Calculated properties

Q³ α-cristobalite SiO2(101) surface (4.9 SiOH nm⁻²), band of the Si-O stretch of OH bonded to Si (mixed with the bend of OH bonded to Si; motion of the slab's own bonds; the 3rd highest in wavenumber of 3 such; one mode per cell) at the reacting site after the step O-H* + SiPh(OMe)3 → O-SiPh(OMe)2* + MeOH, 1.6 nm² cell by rev-vdW-DF2 (remark: not checked against measurements; the product may have lower forms) -> infrared intensity I⊥ (per cell, field perpendicular to the surface plane) 41 km/mol